Computed values

Formula & Space group & Functional & Modulus of elasticity in shear [GPa] & Elastic modulus [GPa] \\
\hline
W₂Te₃Se & No. 31 & r²SCAN+rVV10 & 24 & 61 \\